Computed values

## InGaZnO$_4$ (amorphous, low density, 5.24 g/cm³), O atom (bonded to 3 In and 1 Ga; 3.19 Å from the defect) at an O vacancy (charge 0; the missing O was bonded to 1 In, 1 Ga and 1 Zn; nearest metals Zn at 1.6 Å, Ga at 1.8 Å, In at 2.5 Å, Zn at 2.6 Å and In at 3.1 Å)
HSE06 on r²SCAN geometries results
remark: such values missed their lab check; a learned potential made the glass
quadrupole coupling C_Q of ¹⁷O: -4.02 MHz

## amorphous In-Ga-Zn oxide (In:Ga:Zn = 4:2:3), O atom (bonded to 2 Ga and 2 Zn; to 1 In, 2 Ga and 1 Zn without the defect; 3.34 Å from the defect) at an O vacancy holding one H (charge -1; as H on metal; the missing O was bonded to 1 In, 1 Ga and 1 Zn; nearest metals Zn at 1.8 Å, In at 1.8 Å, In at 2.8 Å, In at 2.9 Å and Ga at 3.1 Å)
LAK on r²SCAN geometries results
remark: such values missed their lab check; a learned potential made the glass; metals trap two of the electrons, and in HSE06 such forms are almost never as stable as charge +1
quadrupole coupling C_Q of ¹⁷O: -2.31 MHz